Calculated properties

According to r2SCAN with HSE06 band edges, ZnSe(110) covered by Tm (remark: this method failed a lab check: a barrier's change between two contacts on one III–V crystal; this method failed a lab check: a barrier's change between two nitrides or other such compounds on Si or Ge; 4f levels left out) has an electron barrier of 0.10 eV and a hole barrier of 2.19 eV.
According to r2SCAN with HSE06 band edges, ZnO(000-1) covered by PtSn (remark: this method failed its lab check) has an electron barrier of 0.55 eV and a hole barrier of 1.95 eV.